Calculated properties

Calculations on tetragonal (P42/nmc) ZrO2 with Pr on 6.25% of the cation sites and compensating vacancies on 1.56% of the O sites (stress-free, one quasi-random Zr30Pr2O63 cell) with r2SCAN+rVV10 yield an effective coordination number (ECN) of Pr of 7.3, a mean Pr bond length of 2.386 angstrom, an effective coordination number (ECN) of Zr of 6.6, a mean Zr bond length of 2.153 angstrom, an effective coordination number (ECN) of O of 3.3 and a mean O bond length of 2.161 angstrom.